Task: estimate the TASK result for BeP2 (P2_1/c).
Answer: calculated VBM–CBM gap 1.47 eV

Q: What does hybrid DFT (HSE06) give for HoPd2Si2 (I4/mmm)?
A: The calculated VBM–CBM gap is 0.00 eV.

Q: What does DFT (r2SCAN) give for the (100) face of SrRhSn (P4/nmm) (9.0 Å film)?
A: The calculated VBM–CBM gap is 0.00 eV.

Task: estimate the vdW-DF2 result for the (001) face of Hf2Zr3N5 (I4/mmm) (11.3 Å film).
Answer: calculated VBM–CBM gap 0.00 eV